Computed values

[HSE06] GaN, Pt_i center, charge +3, spin 1/2, about C1 symmetry, nucleus: Pt with 6 N at 2.05 to 2.40 Å and 4 Ga at 2.40 to 2.71 Å, part of the defect and with the most spin (remark: transition-metal guests' couplings missed their lab check; this charge is never the stable one; much of the isotropic part may be the PAW potential's error; the orbital term is left out, and may be large): isotropic ¹⁹⁵Pt hyperfine coupling constant A_iso = 135 MHz
[LAK on r2SCAN geometries] amorphous InGaZnO_x (In/Ga/Zn molar ratio 1/1/4), Zn atom (bonded to 5 O; to 4 O without the defect; 3.79 Å from the defect) at an O vacancy with one H 4.2 Å away (charge -1; as H on metal; the missing O was bonded to 1 In and 3 Zn; the metals nearest to the vacant site are Ga at 1.5 Å, In at 1.8 Å, Zn at 2.5 Å, Zn at 2.6 Å and Zn at 3.3 Å) (remark: such values missed their lab check; a learned potential made the glass; metals trap two of the electrons, and in HSE06 such forms are almost never as stable as charge +1): ⁶⁷Zn quadrupole coupling C_Q (eQV_zz/h) = 16.3 MHz
[HSE06 on r2SCAN geometries] a-InZnO (In:Zn = 5:1), O atom (bonded to 3 In and 1 Zn at 2.04 to 2.24 Å), defect-free, quenched sample 5 (remark: such values missed their lab check; a learned potential made the glass): ¹⁷O quadrupolar coupling constant C_Q = 3.35 MHz
[HSE06] AlN, V_Al–Ge_Al pair, charge +1, spin 3/2, about Cs symmetry, nucleus: Al with 4 N at 1.87 to 1.90 Å, 4.61 Å from the atom with the most spin (remark: the isotropic part lacks core polarization): ²⁷Al Fermi contact coupling A_iso = -9.41 MHz, ²⁷Al dipolar hyperfine coupling b (A_∥ = a_iso + 2b) = 0.32 MHz
[r²SCAN] IrSi in Pnma, #62, isolated [100] nanowire with a diameter of 0.81 nm, made, 20 atoms per repeat, as Ir10Si10 (remark: partly reconstructed from the ideal cut): N(E_F) (with broadening, E_F within the gap) = 0.230 states/(eV atom)
[ωB97X-D3(BJ)] transition state of the gas-phase silylation YCp3 + SiH4 → Y(SiH3)Cp2 + CpH, singlet path: forming H–C bond length = 1.28 Å, H–C Mayer bond order (forming bond) = 0.53
[r²SCAN] initially bare W(110), then modified (added H: 1.2 per nm²), recoil ejection of H from the surface, kick along the outward normal to the H atom, which has 3 H-W bonds to the surface and is outermost, 0.85 nm² cell at 0 K (remark: this method missed its lab check on differences between elements' cohesive energies): rigid dissociation energy for loss of neutral H (no atoms relaxed) = 3.16 eV
[ωB97M-V//ωB97X-D3(BJ)] gaseous Cu(MeCp)2, name: bis(methylcyclopentadienyl)copper: E(anion//anion) − E(anion//neutral) = -0.34 eV
[r2SCAN ΔSCF on r2SCAN+rVV10 geometries] a-InGaZnO4 functionalized with OH at 6.9 groups/nm², surface O atom (bonded to Ga, and to Si of the adsorbate; 0.4 Å above the adsorbate-free surface's top heavy atom) beside the adsorbed product of the step O-SiCl3* + H2O → O-SiCl2(OH)* + HCl (earlier: SiCl4 binds at O-H and loses Cl as HCl), coverage 0.86 per nm² (remark: its lab check passed, but had no case like this; one small patch, and a learned potential made the glass; the surface is metastable, as it has a lower form; the product may have lower forms): binding energy E_b of the oxygen 1s level with respect to the vacuum level of the surface without adsorbates (calibrated to one measured line) = 536.28 eV, O 1s core-level shift with respect to the substrate line = 1.74 eV, O 1s core-level shift excluding final-state screening, relative to the same line of the substrate = 0.48 eV, O 1s XPS shift due to final-state effects, measured from the substrate's own peak = 1.26 eV
[HSE06 on r2SCAN+rVV10 geometries] R3m γ-InSe with 3.12% Cl_Se (Cl concentration 5.3×10²⁰ cm⁻³), bulk layered crystal, periodic array of neutral dopants, site beside 3 In (in its layer's upper half, along z), at the undoped r2SCAN+rVV10 lattice, no spin-orbit coupling (remark: not checked against measurements): Fermi energy measured from the bottom of the conduction band for rigid filling of the undoped host bands with as many electrons = 0.804 eV, N(E_F) of the undoped host with rigid bands filled to the same electron concentration = 4.6e+21 per eV per cm³
[r2SCAN+rVV10//rev-vdW-DF2] reaction SiH3N(CH3)2* → N(CH3)2* + SiH3* on Ni-terminated δ-Ni2Si(100) (axes b < a < c) precovered with 22.9 Ni per nm², 1.05 nm² cell (remark: the same calculation in rev-vdW-DF2 missed its lab check on clean surfaces' barriers; may include the slab's own magnetism; a pose with a barely broken bond is lower; an adsorbed state may be short-lived; it may split as it lands): activation energy (E_a) relative to the adsorbed reactant state = 1.36 eV
[ωB97X-D3(BJ)] transition state of the gas-phase oxygen transfer Ir(CH2CHCH2)(CO)3 + N2O → IrO(CH2CHCH2)(CO)3 + N2, singlet path, step 2 of 2: magnitude of the imaginary vibrational frequency = 158 cm-1, d(C–O) of the shorter extra bond linking the two reactants = 2.16 Å, Mayer bond order of the shorter additional C-O bond between the two reactants = 0.23, r(C-O) for the longer additional inter-reactant bond = 3.69 Å, Mayer BO (C-O, longer additional reactant–reactant bond) = 0.16, sum of Hirshfeld charges on the atoms of the first reactant = 0.42 e
[r2SCAN+rVV10 on rev-vdW-DF2 geometries] pristine (10-10) surface of wurtzite ZnO, ordered monolayer of the thiol C6HF5S (R-SH → RS* + H*, R = pentafluorophenyl, H* on a surface anion), 3.98 molecules per nm², 2 per cell (remark: this kind of calculation missed its lab check; such changes were mostly too negative): work function shift ΔΦ on coating (vacuum-level step, excluding band bending) = 0.90 eV
[r2SCAN+rVV10] 2×1 reconstruction of the clean Ge(001) surface, neutral Se atom on Ge's site, 1.28 nm² cell: mean selenium–host bond length in the ninth atomic layer = 2.61 Å
[HISS] interstitial H near the interfaces of ZrO2 on an interfacial SiO2 layer on Si(001), 0.7 Å into the amorphous SiO2 from interface 2, the first interface of SiO2 with ZrO2, bonded to 1 O at charge +1, bonded to 1 Si at charge -1, Fermi level at the VBM of Si, against H2 molecules (remark: one site in one model; includes a wider rearrangement of the stack; its depth differs with its charge; not checked against measurements): defect formation energy E_f for q = -1 = 0.53 eV
[HISS + transition-state theory with a kT/h prefactor] O vacancy in the near-interface region of amorphous Al2O3 on a single WSe2 layer, 1.7 Å into the amorphous Al2O3 from interface 1, total charge 0, reaction: the O vacancy + H2 → 2 H on its cations (remark: one path at one site in one model; an end point may not be fully relaxed; may include a change elsewhere in the stack; not checked against measurements): log10(k_f/s⁻¹) with zero-point energy correction at 125 °C = -1.1, log10(k_f/s⁻¹) with zero-point energy correction at 400 °C = 4.9, zero-point-corrected log10 of the reverse reaction rate in s⁻¹ at 125 °C = -9.9, zero-point-corrected log10 of the reverse reaction rate in s⁻¹ at 400 °C = -0.4
[rev-vdW-DF2] cyclo-CCCHCH(O)CH adsorbed on Rh(100): shortest O-Rh distance (adsorbate O, surface Rh) = 2.14 Å, shortest C-Rh distance (adsorbate C, surface Rh) = 2.03 Å, O–C bond length in the adsorbate = 1.48 Å, longest C-H bond length in the adsorbate = 1.10 Å, longest intra-adsorbate C-C bond length = 1.54 Å
[r²SCAN] monoclinic ZrO2 in P2_1/c, #14, Ti_Zr–Sc_Zr pair, charge -1: net atomic charge from Bader analysis for one O atom 0.6 Å from the center of the defect = -1.20 e, net atomic charge from Bader analysis for one O atom 2.3 Å from the center of the defect = -1.25 e, net atomic charge from Bader analysis for one O atom 2.4 Å from the center of the defect = -1.36 e, net atomic charge from Bader analysis for one O atom 2.5 Å from the center of the defect = -1.24 e, net atomic charge from Bader analysis for one O atom 2.8 Å from the center of the defect = -1.30 e, mean Bader charge on 2 O atoms at 2.9 Å from the defect centre = -1.33 e
[r2SCAN+rVV10] β-Si3N4(0001) with 6.0 NH2 and 6.0 NH per nm², band of the wag of NH2 bonded to two Si (mixed with the twist of NH2 bonded to two Si; one mode per cell) at the reacting site before the step N-MoCl4* + NH3 → N-MoCl3(NH2)* + HCl (earlier: MoCl5 binds at N-H and loses Cl as HCl; one surface proton had also moved), 1.5 nm² cell (remark: not checked against measurements): IR intensity per cell with the field normal to the surface = 14 km/mol
[PBEsol ΔSCF on r2SCAN+rVV10 geometries] (OH + H)/Ge(100)-(2×1) (one pair per dimer, all OH on one side of the row), N atom (in C11H24HfN3; bonded to H, 2 C and Hf; donating an H bond to O) of reacted HfCp(NMe2)3 (turned into C11H24HfN3 (with H from the slab, on O)), coverage 0.78 per nm² (remark: its lab check passed, but had no case like this; other products may be lower): binding energy E_b of the nitrogen 1s level with respect to the vacuum level of the surface without adsorbates (calibrated to one measured line) = 404.29 eV
[r2SCAN+rVV10] otherwise H-covered Si(110), band of the umbrella of CH3 bonded to Si (one mode per cell) at the reacting site after the step SiH3CH3(g) → SiH3* + CH3* (at two bonded surface atoms (bare Si and bare Si)), 1.3 nm² cell (remark: the product may have lower forms): harmonic frequency = 1249 cm-1, harmonic wavenumber with deuterium substituted for hydrogen = 972 cm-1
[HSE06 on r2SCAN geometries] amorphous In-Ga-Zn oxide (In:Ga:Zn = 1:2:1), In atom (bonded to 5 O; 3.61 Å from the defect) at an O vacancy (charge +2; the missing O was bonded to 2 Ga and 1 Zn; nearest metals Ga at 2.5 Å, Zn at 2.7 Å, Ga at 2.7 Å, Ga at 2.9 Å and Ga at 3.1 Å) (remark: such values missed their lab check, which had only other elements; a learned potential made the glass): ¹¹⁵In C_Q = -110 MHz
[HSE06 on r2SCAN+rVV10 geometries] oxygen-deficient Sc-doped rutile TiO2 (2 Ti-site Sc and 1 O vacancy in 24 f.u.), lowest arrangement found, stress-free, space group P1 (remark: not checked against measurements): calculated bandgap = 3.63 eV
[RPBE//rev-vdW-DF2] the reaction CH2CH* → CH2* + CH* on Sc/Si-terminated ScSi(010) (axes c < a < b) (remark: not checked against measurements): ΔE_r (each adsorbed species calculated separately) = 0.73 eV